First-principles data

We ran PBEsol+DMFT on Mo₃S₅Te in #157 and found that its maximum PM-phase persistent d-shell moment is 0.077 Bohr magnetons and its maximum equal-time d-shell moment is 1.727 Bohr magnetons.
When La2InGe in P4/mmm is calculated with PBEsol (remark: without LO-TO splitting), the highest-frequency Γ mode without LO–TO splitting is 154 1/cm.
We ran rVV10 on Ta2Se in P4/nmm (remark: without LO-TO splitting) and found that its highest-frequency Γ mode without LO–TO splitting is 203 1/cm.
When TiNbCN in #99 is calculated with HSEsol+SOC, the cell volume per atom is 10.1 A^3/atom.
We ran rVV10 on TiAs₂O₆F₂ in #164 and found that its frequency of the lowest Γ-point optical mode (negative values denote imaginary frequencies) is -90.04 1/cm.
When BaSrLa₂F₁₀ in #5 is calculated with HSE06, the maximum zone-centre vibrational frequency of the computational cell is 422.0 1/cm.
When Ba₂Bi₂O₂TeS₂ in #12 is calculated with HSE06 (remark: doubtful: the cell and its end members may not have kept one structure), the energy of mixing ΔE_mix (reference states: Ba₂Bi₂O₂S₃ and Ba₂Bi₂O₂Te₃, both in space group C2/m) is 25.87 meV atom⁻¹.
We ran r²SCAN on BaAuSi₂P₃ in #11 and found that its enthalpy of formation is -0.56 eV per atom.